Simulation summary

According to CCSD(T) at the basis limit, the insertion of SiCl$_{2}$ into the H$_{3}$Si–Cl bond has an insertion barrier of 49.36 kJ/mol and a reaction energy of -146.61 kJ/mol.
According to ωB97M-V (Psi4, basis: jun-cc-pV(Q+d)Z), the insertion of SiH$_{2}$ into the H$_{3}$C–SnH$_{3}$ bond has an insertion barrier of 17.46 kJ/mol.
According to CCSD(T) (Psi4, basis: cc-pV(T+d)Z), the insertion of AlCl into H3Si-NH2 has an insertion barrier of 63.40 kJ/mol.
According to CCSD(T) (Psi4, basis: cc-pV(T+d)Z), the insertion of Al(CH$_{3}$) into the H$_{3}$Si–SiH$_{2}$OH bond has an insertion barrier of 67.78 kJ/mol.